{"compound": "CuAl", "space_group": "P2_13, No. 198", "method": "r2SCAN meta-GGA", "interband imaginary permittivity ε″ at 0.5 eV": 58, "interband imaginary permittivity ε″ at 0.75 eV": 39, "interband imaginary permittivity ε″ at 1 eV": 49, "interband imaginary permittivity ε″ at 1.25 eV": 82, "interband imaginary permittivity ε″ at 1.5 eV": 67, "interband imaginary permittivity ε″ at 2 eV": 49}
{"compound": "UOBr2", "space_group": "Cm", "method": "r²SCAN+rVV10 shifted to the HSE06 gap", "refractive index along c* at a wavelength of 589 nm": 2.17, "real part of the refractive index for E ∥ b at 589 nm": 2.42, "RI at 589 nm (along a)": 2.67}
{"compound": "YBiPdSe3", "space_group": "Cmcm", "method": "r²SCAN+rVV10", "abs. cross section per particle volume (small sphere in water, 400–700 nm) [μm²/μm³]": 11, "abs. cross section per particle volume (small sphere in water, 700–1350 nm) [μm²/μm³]": 2.1}
{"compound": "Er3SiO4(SeO3)2F", "space_group": "Pnna, No. 52", "method": "r²SCAN shifted to the HSE06 gap", "RI at 589 nm (along a)": 1.79, "real part of the refractive index for E ∥ b at 589 nm": 1.88, "index of refraction along c at a wavelength of 589 nm": 1.83}
{"compound": "CuGeSe3", "space_group": "C2/m", "method": "r²SCAN+rVV10", "interband imaginary permittivity ε″ at 0.5 eV": 3.2, "interband imaginary permittivity ε″ at 0.75 eV": 7.1, "interband imaginary permittivity ε″ at 1 eV": 10, "interband imaginary permittivity ε″ at 1.25 eV": 6.5, "interband imaginary permittivity ε″ at 1.5 eV": 6.2, "interband imaginary permittivity ε″ at 2 eV": 7.1}
{"compound": "Y2Fe2B2CN", "space_group": "P4mm, No. 99", "method": "r2SCAN meta-GGA", "maximum local spin magnetic moment μ_spin within a sphere [μB]": 2.18}
{"compound": "Ba2Rh5Ga4", "space_group": "Fmmm", "method": "r2SCAN meta-GGA", "reflectance at 450 nm [%]": 44, "reflectance at 550 nm [%]": 49, "reflectance at 633 nm [%]": 53, "reflectance at 650 nm [%]": 54}
{"compound": "ZrTiGa", "space_group": "P6_3/mmc, No. 194", "method": "r2SCAN meta-GGA", "theoretical energy gap [eV]": 0.00}
{"compound": "Cs2K4Fe2O5", "space_group": "C2/m, No. 12", "method": "r²SCAN+U", "hole effective mass mh* at 16° from [001] [m0]": 10, "effective mass of holes at 16° to the bc-plane normal [m0]": 19, "mh* (∥ b) [m0]": 31}
{"compound": "In2Sn2S5", "space_group": "C2/m, No. 12", "method": "r²SCAN+rVV10", "hole mass 7° off the a-axis [m0]": 0.51, "mh* (∥ b) [m0]": 0.88, "valence-band hole effective mass at an angle of 7° to the reciprocal axis c* [m0]": 3.4}
{"compound": "AgMnScCl6", "space_group": "P-31c, No. 163", "method": "r²SCAN+U", "theoretical energy gap [eV]": 2.98}
{"compound": "Mg2RuAl", "space_group": "P4mm, No. 99", "method": "r2SCAN meta-GGA", "4d orbital population per Ru atom (occupied states)": 7.9, "mean energy of the filled ruthenium 4d states measured from the Fermi level [eV]": -1.98, "3p orbital population per Al atom (occupied states)": 2.6, "mean energy of the filled aluminum 3p states measured from the Fermi level [eV]": -3.21}